HSE06 gives a (100)-oriented slab of Ti2C (about 10 Å thick, with Cr for the outermost Ti) an E_vac − E_F of 3.93 eV.
r²SCAN predicts that the (110) surface of MgYPdAu (F-43m) (7.2 Å film) has an E_vac − E_F of 3.44 eV.